RPBE//rev-vdW-DF2 predicts that the reaction Mo(N(CH3)2)4* → Mo(N(CH3)2)3* + N(CH3)2* on Mo(110) precovered with 4.6 NH per nm² (surface cell area 1.75 nm²) (remark: the reactant is unbound in this method, so this means little) has a transition-state energy relative to the adsorbed reactant of 0.26 eV. optB88-vdW//rev-vdW-DF2 gives the reaction NHN* → N2* + H* on Ru(0001) (remark: the same calculation in rev-vdW-DF2 missed its lab check) a transition-state energy relative to the adsorbed reactant of 0.93 eV. rev-vdW-DF2 gives RhH(PF3)3 dissociation into RhH(PF3)2 and PF3 on the Si-terminated (011) surface of MnP-type RhSi (lattice axes b < a < c) (remark: this method missed its lab check) a transition-state energy relative to the adsorbed reactant of 0.32 eV. r2SCAN+rVV10//rev-vdW-DF2 predicts that SiH2Cl2(ads) → SiH2Cl(ads) + Cl(ads) on Si-terminated tetragonal WSi2(112) (remark: the same calculation in rev-vdW-DF2 missed its lab check) has a transition-state energy relative to the adsorbed reactant of 0.58 eV and an E_TS − E(gas-phase reactant) of 0.19 eV. r2SCAN+rVV10//rev-vdW-DF2 gives the elementary step CHC* → CH* + C* over Rh(111) in the presence of 4.0 preadsorbed I* per nm² (surface cell area 1.01 nm²) (remark: the same calculation in rev-vdW-DF2 missed its lab check on clean surfaces' barriers; the saddle has no imaginary mode on a rigid slab; the barrier may be too low, as DFT didn't follow the whole path; the slab's lower magnetic state isn't used) a transition-state energy relative to the adsorbed reactant of 0.76 eV, an activation energy of the reverse reaction from the separately adsorbed products of 1.28 eV and a transition-state destabilization relative to the clean surface, both energies referenced to the gas (positive = less stable) of 0.67 eV. optB88-vdW//rev-vdW-DF2 predicts that the elementary step CH2CN* → CHCN* + H* at the N/Ti-terminated (100) surface of TiN (remark: the same calculation in rev-vdW-DF2 missed its lab check) has a transition-state energy relative to the adsorbed reactant of 1.84 eV. rev-vdW-DF2 gives CNH2(ads) → CNH(ads) + H(ads) on Si-terminated tetragonal MoSi2(112) (remark: this method missed its lab check) a transition-state energy relative to the adsorbed reactant of 1.22 eV. r2SCAN+rVV10//rev-vdW-DF2 gives the reaction CN* → C* + N* on Al/Ir-terminated IrAl(110) (remark: the same calculation in rev-vdW-DF2 missed its lab check) a transition-state energy relative to the adsorbed reactant of 2.61 eV. r2SCAN+rVV10//rev-vdW-DF2 gives scission of surface-bound CH3CHCH2N(CH3)CH3 into surface-bound CH3CHCH2 and N(CH3)2 on the Al termination of θ-CuAl2(001) (remark: the same calculation in rev-vdW-DF2 missed its lab check) a transition-state energy relative to the adsorbed reactant of 1.21 eV. r2SCAN+rVV10//rev-vdW-DF2 predicts that the reaction Mo(N(CH3)2)4(NH3)* → Mo(HN(CH3)2)(N(CH3)2)3(NH2)* on Mo/N-terminated β-Mo2N(001) (remark: the same calculation in rev-vdW-DF2 missed its lab check; may include the slab's own magnetism; only an estimate, as no saddle converged) has a transition-state energy relative to the adsorbed reactant of 0.45 eV. r2SCAN+rVV10//rev-vdW-DF2 gives the reaction Ti(N(CH3)2)4* → Ti(CH3NCH2)(N(CH3)2)3* + H* on Al-terminated γ-TiAl(110) (remark: the same calculation in rev-vdW-DF2 missed its lab check; DFT didn't follow the whole path; the slab's lower magnetic state isn't used) a transition-state energy relative to the adsorbed reactant of 1.25 eV and an E_TS − E(gas-phase reactant) of -0.51 eV. RPBE//rev-vdW-DF2 gives the reaction CHCC* → CH* + C2* on Si-terminated C49-TiSi2(021) (axes a < c < b) a transition-state energy relative to the adsorbed reactant of 1.60 eV. rev-vdW-DF2 predicts that the reaction CH3NCH2* → CH3NCH* + H* on Al-terminated Al3Ta(110) (remark: this method missed its lab check) has a transition-state energy relative to the adsorbed reactant of 1.06 eV and an E_TS − E(gas-phase reactant) of -0.52 eV. r2SCAN+rVV10//rev-vdW-DF2 gives the dissociation of SiBr2I* into SiBrI* and Br* on the Si-terminated TiSi(210) surface (lattice parameters b < c < a) (remark: the same calculation in rev-vdW-DF2 missed its lab check; the saddle is mainly another motion than the bond's breaking) a transition-state energy relative to the adsorbed reactant of 0.09 eV. rev-vdW-DF2 gives the reaction Ta(HN(CH3)2)(N(CH3)2)3(NH)* → Ta(N(CH3)2)3(NH)* + HN(CH3)2* on N-terminated ε-TaN(10-11) (remark: this method missed its lab check) a transition-state energy relative to the adsorbed reactant of 0.35 eV. r2SCAN+rVV10//rev-vdW-DF2 gives the reaction Al(Me-amd)(CH3)2* → Al(CH3)2* + Me-amd* on Ni(111) (Me-amd: N,N'-dimethylacetamidinate) (remark: the same calculation in rev-vdW-DF2 missed its lab check) a transition-state energy relative to the adsorbed reactant of 0.36 eV and an E_TS − E(gas-phase reactant) of -1.74 eV. RPBE//rev-vdW-DF2 gives the reaction SiH3OC(CF3)(CHC(CF3)(O))* → SiH2OC(CF3)(CHC(CF3)(O))* + H* on Cu(111) (remark: it probably has a faster way to split; the reactant is unbound in this method, so this means little) a transition-state energy relative to the adsorbed reactant of 0.14 eV. rev-vdW-DF2 gives the elementary step CH2N* → HCN* + H* at the Al/Rh-terminated (110) surface of RhAl (remark: this method missed its lab check) a transition-state energy relative to the adsorbed reactant of 1.10 eV. RPBE//rev-vdW-DF2 predicts that cleavage of hydrogen from surface-bound C2H6, with C2H5 and H both staying adsorbed, on RuAl(100) terminated by aluminum has a transition-state energy relative to the adsorbed reactant of 1.71 eV and an E_TS − E(gas-phase reactant) of 1.79 eV. RPBE//rev-vdW-DF2 gives the elementary step SiCl2F* → SiClF* + Cl* at the Ni/Si-terminated (111) surface of NiSi a transition-state energy relative to the adsorbed reactant of 0.37 eV. r2SCAN+rVV10//rev-vdW-DF2 gives the elementary reaction Al(N(CH3)2)3(ad) → Al(N(CH3)2)2(ad) + N(CH3)2(ad) on Al3Sc(111) (Al/Sc-terminated) (remark: the same calculation in rev-vdW-DF2 missed its lab check) a transition-state energy relative to the adsorbed reactant of 0.51 eV and an E_TS − E(gas-phase reactant) of -1.62 eV. r2SCAN+rVV10//rev-vdW-DF2 gives CH* ⟶ C* + H* on NiSi2(111) with Si termination (remark: the same calculation in rev-vdW-DF2 missed its lab check) a transition-state energy relative to the adsorbed reactant of 1.83 eV. rev-vdW-DF2 predicts that breakdown of CCC already adsorbed on Si-terminated CoSi2(111) into C2* and adsorbed C (remark: this method missed its lab check; the surface itself rearranges) has a transition-state energy relative to the adsorbed reactant of 0.87 eV. rev-vdW-DF2 predicts that the fragmentation of adsorbed SiH3SiH2SiH2 into SiH2SiH2 and SiH3 adspecies on Si-terminated NbSi2(10-12) (remark: this method missed its lab check) has a transition-state energy relative to the adsorbed reactant of 0.23 eV.